| crystal | symmetry | theory | softest optical mode frequency at q = 0 (negative if unstable) [cm⁻¹] |
|---|---|---|---|
| CoCuPd8 | Cmmm | EAM (force field) | 83.58 |
| BiSbSe2Te | P2_1/m, #11 | rVV10 | 36.96 |
| MgPbSSe | P4/mmm, #123 | WC | -101.8 |
| HfNb2Mo | P4/mmm, #123 | r2SCAN | 101.5 |